Calculated properties

stannite copper cadmium germanium selenide in I-42m was studied in DFT (r2SCAN), where its calculated Kane parameter Ep for the transition across the lowest direct bandgap equals 3.01 eV.
Within DFT (r2SCAN), baddeleyite-type scandium oxyfluoride is found to have a formation energy from the elements of -4.1 eV per atom.
CaHf(BO3)2 in R-3 was studied in hybrid DFT (HSE06), where its calculated band gap equals 7.0 eV.
MnP-type nickel monosilicide was studied in DFT (r2SCAN), where its r2SCAN electron-phonon resistivity at 300 K in the lowest-resistivity direction, including any SOC correction equals 8.71 μΩ cm.
AsBaCuFO4 in P2_12_12_1 (temperature: 300) was studied in Boltzmann equation in the hybrid HSE06, where its average fractional linewidth Γ/ω at T = 300 K from the HSE06 phonon BTE equals 4.98 % and its off-diagonal fraction κOD/κL at 300 K from phonon Boltzmann transport at the HSE06 level equals 41.44 %.
LaNi2Rh3 in P6/mmm was studied in phonons alone in r²SCAN, at 300 K, where its electron λ_mfp (300 K, r2SCAN, any SOC correction applied) equals 3.8 nm and its ρph(300 K) equals 25.14 μΩ cm.
Within DFT (r2SCAN), Ho3Se6Sr2 in C2/m is found to have a ρph(300 K) along the best-conducting direction (r2SCAN) of 35.02 μΩ cm.
Fe7O15Ti3 in P-1 (gap: own, wavelength: 589, thickness: 50) was studied in r²SCAN+U with independent particles and r²SCAN+U's gap, at long wavelengths, where its n(0) (IPA) equals 2.47 and its long-wavelength birefringence in the independent-particle approximation equals 0.197.
BaGdP2Pd2 in P6_3/mmc was studied in DFT (r2SCAN), where its G equals 40 GPa and its elastic modulus equals 105 GPa.
Ir2La5O12 in C2/m was studied in DFT (r2SCAN), where its compression modulus equals 141 GPa.
Within a learned potential, on a structure that the potential relaxed and DFT didn't, CaV3O8 in P21/m is found to have a mean atomic volume of the structure optimised with a machine-learned potential and not with DFT of 12.47 Å^3/atom, a MLFF formation energy E_form of the MLFF-optimised structure without DFT re-optimisation of -2.639 eV per atom and a MLP-predicted formation energy with respect to competing phases for a structure relaxed by the MLP only, without DFT of 22 meV per atom.
Rb2CrO4 (rubidium chromate) in Pnma was studied in DFT (r2SCAN), where its net spin moment equals 0.0 Bohr magnetons per atom.